{"compound": "YSc4O", "space_group": "Cmcm", "method": "r2SCAN", "magnetization M [μB/atom]": 0.00}
{"compound": "CdIn2GeN4", "space_group": "I-42m", "system": "wavelength: 850, thickness: 600, diameter: 5, bias: 1.2, gap: HSE06, bands: hse06, shift: 0.15", "method": "a photodiode's simulation (drift-diffusion from r2SCAN and HSE06, with an input set by hand)", "remark": "with an input set by hand", "PD bandwidth [GHz]": 29.04, "quantum efficiency under 850 nm illumination [%]": 64, "bandwidth × quantum efficiency [GHz]": 18.69, "photocurrent density at saturation [A/cm²]": 10694.0}
{"compound": "HfTa3Ga2", "space_group": "P-6m2", "system": "spin-orbit: if heavy", "method": "the Boltzmann equation for a metal (r2SCAN, scaled by Ziman's formula, with PBEsol's spin-orbit correction)", "ρ_ph(77 K) from Ziman's formula (r2SCAN, with any SOC correction) [μΩ-cm]": 10.64}
{"compound": "NdAlTeO6", "space_group": "P-31c", "method": "r2SCAN", "BTE-calculated LTC along the a axis at 300 K using r2SCAN [W/(m K)]": 8.28, "b-axis lattice thermal conductivity at 300 K from the Boltzmann transport equation with r2SCAN [W/(m K)]": 8.28, "κ_ph ∥ c (300 K, BTE, r2SCAN) [W/(m K)]": 7.06, "thermal-conductivity-weighted median phonon mean free path at 300 K from r2SCAN BTE calculations [nm]": 26.4, "isotopically pure average lattice thermal conductivity at 300 K (r2SCAN, BTE) [W/(m K)]": 8.01, "four-phonon (4ph) share of scattering among the phonons responsible for heat transport at 300 K from the Peierls–Boltzmann equation in r2SCAN [%]": 3.6}
{"compound": "CdPt3O6", "space_group": "Cmmm", "method": "HSE06", "atomic volume [Å³ per atom]": 11.6}
{"compound": "Cu4Mg2V6O21", "space_group": "P1", "method": "r2SCAN+U", "rigidity modulus [GPa]": 32, "elastic modulus (E) [GPa]": 84}
{"compound": "ternary skutterudite Ge3Ir2Se3", "space_group": "R-3", "method": "strained cells' stresses (r2SCAN)", "longitudinal modulus M passed to AMSET [GPa]": 223}
{"compound": "Ba2Al", "space_group": "C2/m", "method": "r2SCAN", "rms Fermi velocity [10⁵ m/s]": 2.00, "Drude plasma frequency for E ∥ a [eV]": 1.58, "plasma energy along the b direction [eV]": 2.26, "intraband plasma frequency for c-axis polarisation [eV]": 1.57, "largest minus smallest plasma energy calculated with r2SCAN [eV]": 0.72}